- Se (selenium) in P2_1: HSEsol (remark: doubtful) hole effective mass (harmonic mean over directions) 0.529 m_e; vs lab value: Se (trigonal, P3121): hole mass = 1.4 m_e (density-of-states)